Simulation summary

[DFT-r2SCAN] TiSiC2 (R3m): calculated energy band gap = 1.55 eV
[HISS] RuNiMgGa (F-43m): calculated energy band gap = 0.00 eV
[HISS] V2PtSi2 (#71): calculated energy band gap = 0.00 eV
[GLLB-SC] CdZn2S2Se (#21): calculated energy band gap = 1.61 eV